DFT results

Calculations on an O atom (bonded to 2 In and 1 Ga; to 3 In without the defect; 2.54 Å from the defect) at an O vacancy holding one H (charge -1; as H on metal; the missing O was bonded to 1 In and 2 Ga; nearest metals Ga at 1.9 Å, Ga at 1.9 Å, Zn at 3.0 Å, Ga at 3.1 Å and Ga at 3.2 Å) in amorphous In-Ga-Zn-O (In:Ga:Zn = 1:2:1) with r2SCAN meta-GGA (remark: not checked against measurements; a learned potential made the glass; it may ionize in a larger cell; metals trap two of the electrons, and in HSE06 such forms are almost never as stable as charge +1; includes a lasting rearrangement of the glass; without the cell's charged background, about 0.2 eV higher per unit of positive charge; with the core hole its sign may differ) yield a ΔEB(O 1s, initial state) with respect to the pristine-film O average of -0.51 eV and a change in the atom's initial-state O 1s binding energy on introducing the defect of 0.41 eV.
Calculations on the reaction Nb(Cp)* → Nb(cyclo[CCHCHCHCH])* + H* on Si-terminated NbSi2(10-12) precovered with 15.6 Si per nm² (1.53 nm² cell) with harmonic transition-state theory on r2SCAN+rVV10//rev-vdW-DF2 (remark: the same calculation in rev-vdW-DF2 missed its lab check on clean surfaces' barriers; the surface itself rearranges; the layer rearranges into a lower form than its reference; an adsorbed state may be short-lived; the layer has a lower arrangement that the search missed; the saddle has no imaginary mode on a rigid slab; counts from the reactant's rearranged layer; the layer is metastable; the barrier may be too low, as DFT didn't follow the whole path; the saddle is mainly another motion than the bond's breaking; may be too fast, as any rise to the separated fragments isn't counted) yield a log10 k_fwd (s⁻¹) at 200 °C of -5.4, a log10 k_fwd (s⁻¹) at 300 °C of -2.4 and a log10 k_fwd (s⁻¹) at 400 °C of -0.2.